Within HSE06 on r²SCAN+rVV10 geometries, polar orthorhombic (Pca21) Hf0.5Zr0.5O2 with Ti on 6.25% of the cation sites (clamped to the polar phase's (111) plane at +3% biaxial strain, in its own lowest orientation, one quasi-random Hf15Zr15Ti2O64 cell) (remark: not checked against measurements) is found to have a calculated VBM–CBM gap (counting any defect levels) of 4.72 eV.
gaseous Zn(SMe)2 (name: bis(methanethiolato)zinc) was studied in ωB97X-D3(BJ), where its zero-point vibrational energy (ZPVE) equals 2.143 eV.
An O atom (bonded to 2 In and 1 Zn at 1.89 to 2.14 Å) in a-InGaZnO (In:Ga:Zn = 4:1:1) (melt-quench model no. 4, without defects) was studied in LAK on r²SCAN geometries (remark: such values missed their lab check; a learned potential made the glass), where its ¹⁷O quadrupolar coupling constant C_Q equals 3.74 MHz.
Within r²SCAN with half a core hole, an O atom (of a hydroxyl; neighbours Zn at 1.94 Å (which has 4 O), Ga at 1.96 Å (5 O), Zn at 2.23 Å (5 O); H at 0.978 Å; 0.98 Å from the defect) at interstitial H (charge +1; as a hydroxyl; nearest metals Ga at 2.3 Å, Zn at 2.4 Å, Ga at 2.5 Å, Zn at 2.7 Å and Ga at 2.9 Å) in amorphous In-Ga-Zn oxide (In:Ga:Zn = 1:2:1) (1 eV broadening, energy scale calibrated to ZnO's measured peak) (remark: not checked against measurements; a learned potential made the glass) is found to have an O K-edge σ_abs at peak 1 of 2 of 1.32 Mb and an O K-edge XAS peak cross-section (peak 2 of 2) of 0.72 Mb.
Within r²SCAN ΔSCF, an In atom (neighbours O at 2.01, 2.05, 2.08, 2.26 and 2.34 Å; nearest metal In at 3.27 Å; 2.51 Å from the defect) at an O vacancy (charge +2; the missing O was bonded to 3 In and 1 Zn; nearest metals In at 2.5 Å, In at 2.5 Å, In at 2.6 Å, Zn at 2.7 Å and In at 3.3 Å) in a-InGaZnO (In:Ga:Zn = 10:1:1) (remark: not checked against measurements; a learned potential made the glass; without the cell's charged background, about 0.2 eV higher per unit of positive charge) is found to have an In 3d core-level shift (CLS) from the mean In binding energy in the pristine film of 0.19 eV.
Within DFT (r2SCAN), a Zn atom (neighbours O at 1.92, 1.99 and 2.07 Å; H at 1.61 Å; nearest metal Zn at 2.74 Å; 1.61 Å from the defect) at interstitial H (charge -1; as H on metal; nearest metals Zn at 1.6 Å, Zn at 1.7 Å, In at 3.0 Å, Zn at 3.3 Å and In at 3.4 Å) in amorphous In-Zn oxide (In:Zn = 2:1) (remark: such values missed their lab check; a learned potential made the glass; usually not the lowest form at this charge) is found to have an electric quadrupole interaction constant C_Q(⁶⁷Zn) of -22.6 MHz and a ηQ of 0.51.
Within PBE0-D3(BJ)/SMD//B3LYP-D4, rupture of the silicon–carbon bond of the low-k organosilicate model compound SiF3-CH3 by the OH⁻ anion in an aqueous medium (plus 6 explicit H2O, etchant conc. 1 M, proceeding associatively) (remark: this method missed its lab check; the change with temperature is unreliable) is found to have a log10 k (Eyring, per bond, k in s⁻¹, 80 °C, 1 M etchant) of -7.2.
Within r²SCAN+rVV10, the reaction O-H* + O-BCl2* → (O)2BCl* + HCl (later ligand exchange; following O-H* + BCl3 → O-BCl2* + HCl; the grafted B is bonded to one O and one OH of the surface) on a-SiO2 with 4.1 OH/nm² (1.45 nm² supercell) (remark: not checked against measurements; one patch of a glass that a learned potential made) is found to have a reaction energy to the separated products of -0.03 eV, a reaction energy, final state = products on the surface before desorption of -0.30 eV and an E_des of the gaseous product of 0.27 eV.
Within LAK on r²SCAN geometries, an In atom (neighbours O at 2.05, 2.12 and 2.16 Å; H at 1.71 and 2.39 Å; nearest metal Zn at 2.99 Å; 1.71 Å from the defect) at an O vacancy holding two H (charge 0; as two H on metals; the missing O was bonded to 3 In and 1 Ga; nearest metals Ga at 1.9 Å, In at 2.3 Å, In at 2.3 Å, In at 2.4 Å and In at 3.5 Å) in amorphous In-Ga-Zn oxide (In:Ga:Zn = 5:1:3) (remark: such values missed their lab check, which had only other elements; a learned potential made the glass) is found to have a quadrupole coupling constant C_Q of ¹¹⁵In of -437 MHz and a ηQ of 0.65.
the gas-phase reaction ZnCl2(C2H4) → ZnCl2 + C2H4 was studied in ωB97M-V//PBE0-D3(BJ) (remark: not checked against measurements; a ligand is only loosely held), where its bond dissociation enthalpy at 298 K equals 30.2 kJ mol⁻¹, its reaction Gibbs energy, ΔrG, at T = 298 K and p = 1 bar equals -3 kJ mol⁻¹, its reaction Gibbs energy, ΔrG, at T = 500 K and p = 1 bar equals -27 kJ mol⁻¹ and its reaction Gibbs energy, ΔrG, at T = 700 K and p = 1 bar equals -51 kJ mol⁻¹.
Within HSE06 ΔSCF on r²SCAN+rVV10 geometries, an O atom (in C2H7OSi; bonded to H and Si; accepting an H bond from O, donating an H bond to O) of the adsorbed product of the step O-SiMe2(NMe2)* + H2O → O-SiMe2(OH)* + HNMe2 (earlier: SiMe2(NMe2)2 binds at O-H and loses NMe2 as HNMe2) on α-Al2O3 (0001) (hydroxylated, bridging OH: 15.3 nm⁻²) (adsorbate coverage of 0.73 per nm²) (remark: not checked against measurements; the product may have lower forms) is found to have an O 1s core-level shift with respect to O bound to 2 H atoms in gaseous H2O of -3.84 eV.
crystalline germanium (Fd-3m) with 6.8×10²⁰ cm⁻³ of arsenic impurities occupying 1.56% of the lattice sites (periodically repeated neutral dopants, lattice constants fixed at the undoped r2SCAN values, no SOC, L-point conduction band edge) was studied in LAK on r²SCAN geometries (remark: not checked against measurements), where its no. of mobile electrons per dopant atom equals 1.